Simulation summary

| Crystal | Case | Theory | Remark | Scatter (1σ) of the initial-state O 1s binding-energy shift (among 28 sites, each averaged over the O within 4 Å of the defect, relative to the same atoms without it) [eV] |
|---|---|---|---|---|
| amorphous In-Ga-Zn-O (In:Ga:Zn = 4:1:1) | interstitial H (charge -1) | r2SCAN | not checked against measurements; a learned potential made the glass; with the core hole its sign may differ; some sites aren't minima in HSE06; some sites include a lasting rearrangement of the glass; most sites probably have a lower form | 0.12 |